| Formula | Symmetry | Method | E_f [eV per atom] |
|---|---|---|---|
| KBaBiUO₇ | #74 | HSE06 | -2.36 |
| SbAsS₃ | #4 | r2SCAN+rVV10 | -0.22 |